DFT results

[RPBE] H at the Σ11 (113)[1-10] symmetric tilt grain boundary of fcc Ag, one solute per 0.70 nm² of boundary area (remark: the same calculation in r2SCAN missed its lab check): segregation energy from an interstitial site in bulk Ag (negative if bound) (most stable site) = -0.06 eV